Computed values

With r²SCAN+rVV10, we obtain for the reaction Ge-Ge + H2O → Ge-OH + H-Ge of one molecule with one Ge-Ge bond in amorphous GeSe (at one 2.56 Å bond picked as typical, with the attacked Ge bonded to 1 Se and 2 Ge, and the leaving Ge to 1 Se and 3 Ge at angles of 98°, 128° and 132° to the bond, in the product) (remark: a learned potential made the glass; the attacked bond doesn't fully break) a Ge···Ge separation between the attacked centre and the departing atom of 2.42 Å, a Ge–O distance (attacked atom to the molecule's O) of 1.80 Å, an interatomic distance between the reacting molecule's O and the migrating H of 3.16 Å and a separation between the departing germanium and the hydrogen being transferred of 1.58 Å.
With HSE, we obtain for the As-Cl pair (As(Si)–Clᵢ) in diamond cubic Si (total magnetic moment 1 μB for q = +1 and 0 μB for q = 0, metastable configuration at q = 0) (remark: one charge is never the lowest (negative U); such values missed their lab check) a reorganization energy in charge state +1, from the optimized geometry of charge state 0 of 0.29 eV and a reorganization energy in charge state 0, from the optimized geometry of charge state +1 of 0.22 eV.
Calculations on the reaction TiCl4* → TiCl3* + Cl* on Al-terminated γ-TiAl(110) precovered with 6.6 C2H5 per nm² (1.37 nm² surface supercell) with optB88-vdW//rev-vdW-DF2 (remark: the same calculation in rev-vdW-DF2 missed its lab check on clean surfaces' barriers; the saddle has no imaginary mode on a rigid slab; the surface itself rearranges; the layer rearranges into a higher form than its reference, and a lower one may exist; may include a further rebuilding of the surface) yield an apparent activation energy relative to the gas-phase reactant of 1.05 eV.
Calculations on the reaction Al(CH3CH(CH2)CH3)3Cl* + NiCl* → Al(CH3CH(CH2)CH3)2Cl* + Ni(CH3CH(CH2)CH3)Cl* on Al-terminated Ni2Al3(10-11) with optB88-vdW//rev-vdW-DF2 (remark: this method puts whole depositions too far uphill) yield a reaction energy with each species adsorbed separately of -0.48 eV.
With PW6B95-D3(BJ)//ωB97X-D3(BJ), we obtain for the product complex of the gas-phase ligand exchange Ir(acac)(cod) + AlCl3 → Ir(cod)Cl + Al(acac)Cl2 (singlet; acac: acetylacetonate, cod: 1,5-cyclooctadiene) (remark: not checked against measurements) a ΔH_298 with respect to the isolated reactants of -198.6 kJ/mol.
Calculations on Y on the Rh site (Y(Rh)) in cubic AlRh in Pm3̄m with RPBE on r²SCAN geometries (remark: not checked against measurements; may not be converged with the cell's size) yield a defect formation energy of dissolved Y, chemical potentials fixed by bulk Y and bulk Rh of 3.74 eV.
Calculations on an ordered monolayer of the amine C12H27N (R-NH2 → RNH2*, R = dodecyl) on uncovered β-Ga₂O₃ (010) surface (2-molecule cell, 2.91 molecules/nm²) with rev-vdW-DF2 (remark: this kind of calculation missed its lab check; such changes were mostly too negative; includes a rearrangement of the surface) yield a WF shift vs. uncoated substrate (flat-band vacuum-level step) of -1.87 eV.
Calculations on vacancy-mediated Rh diffusion in cubic AlIr in Pm3̄m (Al-site substitutional–vacancy pair, vacancy also on the Al site) with PBEsol on r²SCAN geometries (remark: the same calculation in r2SCAN missed its lab check; may not be converged with the cell's size; an upper bound) yield an activation energy of diffusion at a fixed vacancy concentration of 2.36 eV.
With r²SCAN+rVV10//rev-vdW-DF2, we obtain for the elementary step NiCl₂* → NiCl* + Cl* on NiSi(111) (Ni/Si termination, Si precoverage 2.6 nm⁻²) (1.16 nm² surface supercell) (remark: this method puts whole depositions too far uphill; it may split as it lands) a reaction energy with each species adsorbed separately of -0.63 eV.
Calculations on the reaction Al(N(CH3)2)Cl* → Al(N(CH3)2)* + Cl* on Al/Cu-terminated θ-CuAl2(101) with harmonic transition-state theory on RPBE//rev-vdW-DF2 yield a log10 k_fwd (s⁻¹) at 200 °C of 3.8, a log10 k_fwd (s⁻¹) at 300 °C of 5.4, a log10 k_fwd (s⁻¹) at 400 °C of 6.5 and a common logarithm of the rate constant of the back reaction in s⁻¹ per site, at 300 °C and unit coverages of 7.6.
With DD-PBE0 on HSE06 geometries, we obtain for Li on Ga's site next to interstitial F in wurtzite GaN in P63mc (charge -2, spin 1/2, about Cs symmetry, nucleus: N with 4 Ga at 1.93 to 1.98 Å, 2.84 Å from the atom with the most spin, mean of 2 alike) a ¹⁴N isotropic hyperfine coupling constant of 2.40 MHz, an axial part b of the ¹⁴N hyperfine interaction (A∥ = a_iso + 2b) of 1.20 MHz, a ¹⁴N nuclear quadrupole coupling constant of -0.44 MHz and a net unpaired spin inside the atomic Voronoi polyhedron of 0.018 electrons.
With LAK on r²SCAN geometries, we obtain for an O atom (bonded to 2 In and 2 Zn; 2.38 Å from the defect) at interstitial H (charge -1; as H on metal; nearest metals Zn at 1.7 Å, Zn at 1.8 Å, Zn at 2.4 Å, Zn at 3.0 Å and Zn at 3.3 Å) in amorphous indium-zinc oxide (1:3 In:Zn) (remark: such values missed their lab check; a learned potential made the glass; it may ionize in a larger cell; usually not the lowest form at this charge) a ¹⁷O NMR quadrupolar coupling parameter C_Q of 3.15 MHz.
Calculations on the reaction O-Ni(acac)* + H2S → O-Ni(SH)* + Hacac (co-reactant's ligand exchange; following O-H* + Ni(acac)2 → O-Ni(acac)* + Hacac; the grafted Ni is bonded to one O and one OH of the surface) on hydroxylated α-cristobalite SiO₂(101) with 4.9 single silanols per nm² (surface cell area 1.63 nm²) with rev-vdW-DF2//r²SCAN+rVV10 (remark: not checked against measurements) yield an adsorption energy of the reactant before it reacts (negative values mean binding) of -0.45 eV, a reaction energy after desorption of the gaseous product, relative to the separated reactants of 0.51 eV, a ΔE_rxn from the separated reactants to the separated products, at the most favourable site found of 0.44 eV, a reaction energy from separated reactants to adsorbed products, before desorption of -0.29 eV and a desorption energy of the gaseous product of 0.80 eV.
Calculations on 4H-SiC (P63mc) doped with vanadium to 1.3×10²¹ cm⁻³ (2.78% of the carbon sites) (ordered neutral dopants, h site next to 4 Si, undoped-host r2SCAN lattice, site symmetry Cs, no SOC) with HSE06 on r²SCAN geometries (remark: not checked against measurements; another form is close in energy, and other methods may prefer it) yield a calculated mean energy of the fourth-lowest majority-spin impurity band in the gap (above the valence band edge) of 1.51 eV, a calculated bottom of the fourth-lowest majority-spin impurity band in the gap (above the valence band edge) of 1.43 eV, a calculated top of the fourth-lowest majority-spin impurity band in the gap (above the valence band edge) of 1.56 eV, a filling of the fourth-lowest majority-spin impurity band in the gap of 100 %, a share on V of the fourth-lowest majority-spin impurity band in the gap of 62 % and a share on V's neighbors of the fourth-lowest majority-spin impurity band in the gap of 11 %.
With r²SCAN, we obtain for a Ga atom (bonded to 4 O; 3.12 Å from the defect) at an O vacancy holding one H (charge +1; as H on metal; the missing O was bonded to 2 Ga and 1 Zn; nearest metals Ga at 1.6 Å, Zn at 2.4 Å, Ga at 2.4 Å, Ga at 3.1 Å and Ga at 3.1 Å) in amorphous gallium-zinc oxide (2:1 Ga:Zn) (remark: such values missed their lab check; a learned potential made the glass; the sign means little, as η is near 1) a nuclear quadrupole coupling constant C_Q of ⁷¹Ga of -11.8 MHz and an asymmetry parameter η of the electric field gradient tensor of 0.95.
With rev-vdW-DF2, we obtain for the CH₃CHI adsorbate on Rh(111) precovered with ethylcyclopentadienyl at an areal density of 1.9 nm⁻² (1.57 nm² surface supercell) a Bader charge on the adsorbate (net) of -0.12 e, an adsorption-induced work function shift Δφ of -0.01 eV and a highest harmonic vibrational frequency of the adsorbate of 2973 cm^-1.